Calculated properties

hydroxylated m-HfO2(-111) with 2.3 terminal OH, 2.3 bridging OH and 2.3 H2O per nm², surface O atom (bonded to 3 Hf, and to Hf of the adsorbate; 1.5 Å below the adsorbate-free surface's top heavy atom) beside reacted Hf(NMe2)4 (split into C6H19HfN3 (with H from the slab, on Hf and O) and C2H7N (with H from the slab, with no bond to the surface)), coverage 0.76 per nm² by r2SCAN+rVV10 (remark: other products may be lower) => length of the shortest oxygen–hafnium bond 2.20 Å, O-Hf bond length (max) 2.36 Å, O–Hf bond length to the adsorbate 2.18 Å